First-principles data

| formula | symmetry | functional | remark | result |
|---|---|---|---|---|
| KLaO2 | P63/mmc, hexagonal | MACE-MPA-0 (machine-learned potential) | without LO-TO splitting | top zone-centre optical mode 470 cm⁻¹ |
| BaIn2Mg2Na | P-3m1, trigonal | DFT-PBEsol | - | average DOS within approximately ±0.2 eV of the Fermi level 0.690 states/eV per atom; G_Hill 15.20 GPa; E_Hill 38.63 GPa; elastic constant C11 60.29 GPa; elastic constant C12 21.17 GPa; elastic constant C13 15.30 GPa |